r2SCAN+rVV10 run on Y/F co-substituted tetragonal Hf₀.₅Zr₀.₅O₂ of space group P42/nmc, with Y on 3.12% of cation sites and F on 1.56% of anion sites, fully relaxed, single Zr₁₆Hf₁₅YO₆₃F SQS finished: effective CN of Y = 7.5, average bond length of Y = 2.276 Å, effective CN of Hf = 6.5, average bond length of Hf = 2.138 Å, effective CN of Zr = 6.7, average bond length of Zr = 2.154 Å
r2SCAN+rVV10 run on Y,W-codoped polar orthorhombic Hf₀.₅Zr₀.₅O₂ (Pca2₁) with 6.25% Y and 3.12% W on the cation sites, fully relaxed, single Zr₁₅Hf₁₄Y₂WO₆₄ SQS finished: effective CN of Y = 6.7, average bond length of Y = 2.259 Å, effective CN of Hf = 6.7, average bond length of Hf = 2.132 Å, effective CN of Zr = 6.7, average bond length of Zr = 2.145 Å